molybdenum (110) surface with half a monolayer of oxygen adsorbed in three-fold hollows in a (2×1) pattern, reaction MoO2Cl2 → MoO2Cl* + Cl* (dissociative adsorption), A = 1.12 nm² per surface cell by r²SCAN+rVV10 (remark: its electronic state is in doubt; other bonds change too) => Mo-Cl distance at the transition state (a bond that the reaction breaks) 2.78 Å, lower bound on the transition state's imaginary frequency 79 cm-1